We ran HISS on the (101) tetragonal Ag2BeI4 surface (I-42m, #121) (11.2 Å thin film) and found that its valence band maximum below the vacuum level is 7.10 eV.

When trigonal Sc3As2S (P-3m1, #164) is calculated with optPBE-vdW, the density of states within about 0.2 eV of the Fermi energy is 0.325 states/eV per atom.

We ran HSE06 on the (110) surface of RhCo (P4mm) (3.7 Å film) (remark: doubtful: the k-mesh, or the interpolation on it, may be too coarse) and found that its vacuum work function is 4.42 eV.

We ran r2SCAN on In_Mg (next to 8 Mg and 4 Sc) in tetragonal Sc4Mg5 (I4/mmm, #139) (In doping level: 5%) and found that its density of states within about 0.4 eV of the Fermi energy is 0.905 states/eV per atom.

We ran HISS on the (11-20) trigonal Hf4Sb2AsP surface (P-3m1, #164) (9.5 Å thin film) and found that its vacuum work function is 4.07 eV.

We ran PBEsol on Co3Ni3GeSi5 (Pmm2) and found that its density of states within about 0.4 eV of the Fermi energy is 0.419 states/eV per atom, its DOS spin polarization near E_F is -20.30 % and its maximum local spin moment is 0.468 μ_B.

When the (11-20) hexagonal InNbTaC surface (P-6m2, #187) (7.9 Å thin film) is calculated with HISS, the density of states within about 0.2 eV of the Fermi energy is 0.478 states/eV per atom.

We ran PBEsol on rhombohedral FeMn (R-3m, #166) and found that its Fermi velocity averaged over the Fermi surface is 3.171 10⁵ m/s.

We ran vdW-DF3-opt2 on a 2D sheet of monoclinic HfS2Cl2 (C2/m, #12) (1-layer) (remark: doubtful: it includes the strain energy of another functional's geometry) and found that its formation enthalpy is -1.53 eV/atom.

When the (110) orthorhombic antimony oxysulfide surface (Cmc21, #36) (11.1 Å thin film) is calculated with vdW-DF-cx, the valence band maximum below the vacuum level is 5.50 eV.

We ran r2SCAN+rVV10 on MoSe3 (Cmcm) and found that its formation enthalpy is -0.08 eV/atom.

When tetragonal Sn3In12Mg (P4/mmm, #123) is calculated with r2SCAN, the density of states within about 0.4 eV of the Fermi energy is 0.422 states/eV per atom.

We ran HISS on the (11-20) trigonal Pd2ScMg2 surface (P-3m1, #164) (9.0 Å thin film) (remark: doubtful: it includes the strain energy of another functional's geometry) and found that its E_surf is 1.09 J/m².

When the (110) surface of Mg2C (Fm-3m) (11.5 Å film) is calculated with HISS, the calculated E_g is 1.49 eV.

We ran r2SCAN on Cd2HfTiO6 (R3) and found that its formation enthalpy is -2.70 eV/atom.

When a (100) film of K2NaScF6 (about 12 Å thick, with Cl for the outermost F) is calculated with r2SCAN, the calculated direct band gap is 4.826 eV.

When a neutral Mg vacancy (next to 1 Ga, 3 Mg and 12 Zn) in Mg3Zn8Ga (Cm) (36-atom cell) is calculated with r2SCAN, the mean outward NN displacement Δr around the defect is -0.034 Å and the maximum host-atom displacement Δr_max is 0.133 Å.

We ran HSE06 on the (10-10) hexagonal Sn2Al3RhY3 surface (P-62m, #189) (6.2 Å thin film) and found that its vacuum work function is 3.71 eV.

We ran r2SCAN+rVV10+SOC on Al_In (site 2 of 2) in triclinic Ga2In4P3Sb3 (P1, #1) (substituted fraction x = 1/8) (remark: doubtful: it includes the strain energy of another functional's geometry) and found that its substitution energy is -0.29 eV.

When a neutral Ag vacancy (site 2 of 5) in Ag12InSn3 (P4/mmm) (32-atom cell, from the pure elements) is calculated with HSE06 (remark: doubtful: it includes the strain energy of another functional's geometry), the defect formation energy is 0.65 eV.

When InGe6Te8 (R-3) is calculated with HSE06 (remark: doubtful: it includes the strain energy of another functional's geometry), the formation enthalpy is -0.03 eV/atom.

We ran PBEsol on P_O (3-fold site) in fergusonite gadolinium niobate (substituted fraction x = 1/16) and found that its substitution energy is 7.23 eV.

When N substituting for O (site 3 of 3) in BaI2O6 (C2/c) (1 in 24) is calculated with r2SCAN, the net magnetic moment of the simulation cell (spin only) is 1 μ_B and the maximum local spin moment is 0.686 μ_B.

We ran PET-OMat-S (machine-learned potential) on neutral V_Pd (next to 4 Cu, 4 Pd and 4 Sn) in tetragonal SnCuPd2 (P4/mmm, #123) (32-atom supercell, referenced to the pure elements) and found that its defect formation energy is 1.30 eV.

When the (100) tetragonal zircon bismuth vanadate surface (I41/amd, #141) (3.7 Å thin film) is calculated with r2SCAN+D3(BJ)-ATM, the E_surf is 0.51 J/m².

We ran PET-OMat-S (machine-learned potential) on tetragonal Zn4AgBa5 (P4/mmm, #123) (remark: without LO-TO splitting) and found that its highest phonon wavenumber at q = 0 (without LO–TO splitting) is 91 cm-1.

When the (001) surface of UMn4P2 (P42/mnm) (7.1 Å film) is calculated with PBEsol+SOC (remark: doubtful), the E_surf is 2.79 J/m².

We ran optB88-vdW on a sheet of PtSnNb2S8 (Pm) (1 layer) (remark: doubtful: it includes the strain energy of another functional's geometry) and found that its formation enthalpy is -0.71 eV/atom.

We ran BEEF-vdW on a neutral Li vacancy in LiGeBiTe3 (P3m1) (24-atom cell, from the pure elements) (remark: doubtful: it includes the strain energy of another functional's geometry) and found that its defect formation energy is 1.71 eV.

We ran MACE-MPA-0 (machine-learned potential) on In2Ga3Al2N7 (Cm) and found that its formation enthalpy is -0.59 eV/atom.

When the (110) tetragonal BiPdMg2 surface (P4/mmm, #123) (4.6 Å thin film) is calculated with r2SCAN+SOC, the vacuum work function is 3.99 eV.

When monoclinic Zr4BTe4 (C2/m, #12) is calculated with PET-OMAD-S (machine-learned potential), the formation enthalpy is -0.94 eV/atom.